First-principles data

Crystal  System  Method  Remark  Vapor mole fraction yi at P_sat = 1 Torr
gaseous AlC6H16N in the saturated vapor over solid Al2(NiPr2)2H4  molecular crystal, space group C2/c, 2 formula units per primitive cell  rev-vdW-DF2  this method missed its lab check on differences between like compounds; melting and decomposition are ignored; this method overstates metal-organics' vapor pressures, on average over tenfold; a very soft mode may overstate the entropy and pressure; this functional's sublimation energies depend on the pseudopotentials  0.0028